Simulation summary

crystal & symmetry & theory & density ρ [g/cm3] \\
\hline
Ni$_{3}$PdO & No. 221 & DFT (r2SCAN) & 8.94 \\